Calculated properties

r2SCAN+rVV10 predicts that the band of the Zr-O stretch of O bonded to Hf and Zr (mixed with the Zr-N stretch of N bonded to two C and Zr; Hf-O stretch of OH bonded to Hf and Zr; one mode per cell) at the reacting site after the step Hf-O-H* + Zr(NMe2)4 → Hf-O-Zr(NMe2)3* + HNMe2 (earlier: HfCl4 binds at O-H and loses Cl as HCl, then H2O replaces the grafted group's Cl with OH, releasing HCl (three times)) on α-cristobalite SiO2(101) with 4.9 single silanols per nm² (1.6 nm² cell) (remark: such values missed their lab check in r2SCAN+rVV10; the product may have lower forms; less sure, as it couples to atoms that were held) has a harmonic vibrational frequency of 545 1/cm.